DFT results

According to HISS, V3Mo3Al2C4 in P-3m1 (on the lattice of Ta3Mo3Al2C4) has a calculated band gap of 0.00 eV.

According to HSE12s, orthorhombic TaSr3N3 in Cmcm has a calculated band gap of 1.63 eV.

According to r2SCAN+D3(BJ), tetragonal Ag2MgGeS4 in P-42m has a calculated band gap of 0.90 eV.

At the TASK level, InGaAl2Sb3As in Cm shows a calculated band gap of 0.63 eV.

At the HSE06 hybrid DFT level, tetragonal HgLi2Br4 in P-42m shows a calculated band gap of 3.36 eV.

According to HSE06 hybrid DFT, tetragonal Zn2SiO4 in I-42m has a calculated band gap of 4.54 eV. Measurements on Zn2SiO4 (willemite, R-3) find a band gap of 5.4 eV.

At the r2SCAN0 level, orthorhombic Mg3CdS3Se in Pmm2 shows a calculated band gap of 4.47 eV.

According to HSE06 hybrid DFT, Ba2LaRuO6 in R-3 (+1.5% biaxial strain in the (0001) plane) (remark: not the ground state) has a calculated band gap of 2.24 eV.

At the HSE06 hybrid DFT level, SnFBr in P4/nmm shows a calculated band gap of 2.88 eV.

According to HSE06 hybrid DFT, orthorhombic CrCuO2 in Cmcm (under an applied pressure of 4.5 GPa) has a calculated band gap of 3.23 eV. Experiment gives CrCuO2 (R-3m) at ambient pressure a band gap of 3.2 eV.

At the r2SCAN meta-GGA level, tetragonal GaAlSe5 in I-4 shows a calculated band gap of 1.95 eV.

According to PBEsol+SOC, Ti2Ga in Immm has a calculated band gap of 0.00 eV.

According to PBEsol+DMFT, trigonal Ni2PtCu3 in P3m1 has a calculated band gap of 0.00 eV.

According to DFT (PBEsol), Tl3VO4 in Imm2 has a calculated band gap of 2.26 eV.

At the DFT-LDA level, cubic AuBa2As in Fm-3m shows a calculated band gap of 0.40 eV.

At the HSE06 hybrid DFT level, tetragonal SnIr2Sr2Si in P4mm (remark: doubtful: it relaxed to a cell whose proportions differ from the given one's by over 8%) shows a calculated band gap of 0.00 eV.